When AgCd₂AlTe₄ (I4̄2m, No. 121) is calculated with hybrid DFT (HSE06), the net spin moment is 0.00 μB/atom.

We ran hybrid DFT (HSE06) on Ca3Br2F4 (I4/mmm) and found that its volume per atom is 19.3 Å³/atom.